{"formula": "the gas-phase dissociative electron attachment e⁻ + Se(tBu)Cl → Se(tBu)⁻ + Cl", "xc": "PBE0-D3(BJ)//ωB97X-D3(BJ)", "remark": "not checked against measurements", "thermochemical threshold E_th(0 K) [eV]": 0.97}